[HSE06 ΔSCF on r²SCAN+rVV10 geometries] clean (-111) face of HfO2 in the monoclinic phase, O atom (bonded to C, and to Hf of the surface) of intact adsorbed CF3COOH, 0.76 nm⁻² coverage (remark: its lab check passed, but had no case like this; at best metastable, as a reacted form is lower; a bond of the surface opens): core-level O 1s binding energy (from the vacuum level of the adsorbate-free surface, calibrated to one measured line) = 536.69 eV, core-level O 1s binding-energy shift (relative to the substrate's own line) = 1.21 eV